First-principles data

Q: What does HSE06 give for a P vacancy near the interface of Al2O3 on In-terminated InP(001) (2.0 Å into the InP from interface 1, the upper cation-terminated (001) face of InP against Al2O3, at a site bonded to 4 In) (remark: one site in one model; a metastable level; this method missed its lab check)?
A: The vertical level above valence band of InP (charge +3 to +2) is 1.23 eV, the relaxation energy after the vertical transition (charge +3 to +2) is 0.65 eV, the vertical level above valence band of InP (charge +2 to +3) is -0.09 eV, the relaxation energy after the vertical transition (charge +2 to +3) is 0.67 eV and the mass-weighted displacement ΔQ between the charge states (+3/+2) is 8.7 amu^½ Å.